1. NbTa2AsP2 [No. 38]: LDA (VWN) calculated band gap 0.00 eV
2. NbNi3 [Pmmn], +0.8% biaxial strain in the (010) plane: HSE calculated band gap 0.00 eV
3. ZnSbP [No. 24], at the lattice parameters of ZnAsP: r²SCAN calculated band gap 0.19 eV
4. Cs2MgH4 [I4/mmm]: SCAN0 calculated band gap 5.00 eV
5. CsCl-type AgLa [No. 221]: optB88-vdW calculated band gap 0.00 eV; vs experimental value: band gap = 0 eV (a metal, no gap)
6. Ba4Ge3O10 [No. 139]: optPBE-vdW calculated band gap 0.19 eV
7. Cs2SeBr6 [No. 225]: GGA-PBEsol calculated band gap 1.72 eV
8. Na2SbInTe4 [P2/m]: HSE calculated band gap 0.23 eV